Simulation summary

formula & space group & case & method & result & observed \\
\hline
Zr5MnGe3 & P-62m & - & r2SCAN & theoretical density 7.09 g/cc; cohesive energy of the solid 5.43 eV atom⁻¹; N(E$_F$) 0.449 per eV per atom & - \\
tetragonal RhLaP & I$\bar{4}$m2 & - & PBE & theoretical density 7.27 g/cc; energy above the lowest-energy combination of other phases 183 meV per atom; cohesive energy of the solid 5.57 eV atom⁻¹; N(E$_F$) 0.68 per eV per atom & - \\
rhombohedral Sn$_4$Ni$_5$Hf$_4$ & R3m & - & PBEsol & theoretical density 10.92 g/cc; N(E$_F$) 0.31 per eV per atom & - \\
La2Pd2In & P4/mbm & - & PBE & theoretical density 7.98 g/cc; energy above the lowest-energy combination of other phases -72 meV per atom; cohesive energy of the solid 4.48 eV atom⁻¹; N(E$_F$) 0.66 per eV per atom & - \\
hexagonal CuSrN & P$\bar{6}$m2 & - & r2SCAN & theoretical density 6.04 g/cc; cohesive energy of the solid 3.64 eV atom⁻¹; N(E$_F$) 0.036 per eV per atom & - \\
cubic BiNa$_3$O$_3$ & I$\bar{4}$3m & - & r2SCAN & theoretical density 4.88 g/cc; energy above the lowest-energy combination of other phases -78 meV per atom; cohesive energy of the solid 3.57 eV atom⁻¹ & - \\
trigonal calcium metatantalate (CaTa$_2$O$_6$) & P$\bar{3}$1m & spin-paired calculation & PBE & theoretical density 6.71 g/cc; cohesive energy of the solid 7.09 eV atom⁻¹ & - \\
Zn2NI & Pnma & - & r2SCAN+rVV10 & theoretical density 5.78 g/cc; energy above the lowest-energy combination of other phases -60 meV per atom; cohesive energy of the solid 2.76 eV atom⁻¹ & - \\
α-LiAlO2 & R-3m & - & r2SCAN & theoretical density 3.42 g/cc; energy above the lowest-energy combination of other phases -83 meV per atom; cohesive energy of the solid 5.68 eV atom⁻¹ & density = 3.4 g/cm³ (α, theoretical density) \\
monoclinic As$_4$TeSe$_5$ & Cm & - & r2SCAN+rVV10 & theoretical density 4.79 g/cc; energy above the lowest-energy combination of other phases 35 meV per atom; cohesive energy of the solid 2.91 eV atom⁻¹ & - \\
monoclinic Mg(OH)$_2$·H$_2$O & P2$_1$ & - & r2SCAN+rVV10 & theoretical density 2.23 g/cc; cohesive energy of the solid 4.02 eV atom⁻¹ & - \\
zinc blende cadmium telluride & - & - & r2SCAN+D4 & theoretical density 5.72 g/cc; energy above the lowest-energy combination of other phases -310 meV per atom & density = 5.86 g/cm³ (300 K) \\
cubic Zr$_3$S$_4$ & Pm$\bar{3}$m & - & r2SCAN+rVV10 & theoretical density 4.86 g/cc; energy above the lowest-energy combination of other phases 146 meV per atom; cohesive energy of the solid 6.07 eV atom⁻¹; N(E$_F$) 0.52 per eV per atom & - \\
trigonal AlMgSe$_2$Br & P3m1 & - & r2SCAN+rVV10 & theoretical density 3.90 g/cc; energy above the lowest-energy combination of other phases 12 meV per atom; cohesive energy of the solid 3.80 eV atom⁻¹ & - \\
tetragonal TlPtK & P4/nmm & - & r2SCAN & theoretical density 8.50 g/cc; cohesive energy of the solid 3.10 eV atom⁻¹; N(E$_F$) 0.25 per eV per atom & - \\
cubic AlZnPt$_2$ & Fm$\bar{3}$m & - & r2SCAN & theoretical density 14.05 g/cc; energy above the lowest-energy combination of other phases 63 meV per atom; cohesive energy of the solid 4.91 eV atom⁻¹; N(E$_F$) 0.38 per eV per atom & - \\